Calculated properties

Zr<sub>6</sub>Ni<sub>16</sub>Si<sub>7</sub> [Fm-3m]; r²SCAN; density of electronic states at ε<sub>F</sub> 0.56 per eV per atom
CuAu<sub>2</sub>Zn<sub>6</sub> [Immm]; r²SCAN; density of electronic states at ε<sub>F</sub> 0.29 per eV per atom
Sc<sub>3</sub>ZrCo<sub>4</sub> [P4/mmm]; r²SCAN; density of electronic states at ε<sub>F</sub> 0.37 per eV per atom
La4NiZn [F-43m]; r²SCAN; density of electronic states at ε<sub>F</sub> 0.85 per eV per atom